## FeGaY (P4/nmm)
DFT (PBEsol) results
reflectance at 589 nm: 49.42 %
real part of the complex refractive index at 589 nm: 2.590
real part of the complex refractive index at 193 nm: 1.573
extinction coefficient at 193 nm: 1.797

## Ba3C3N3Rh (P6_3/m), at 8 GPa
hybrid DFT (HSE06) results
theoretical band-gap energy: 1.1 eV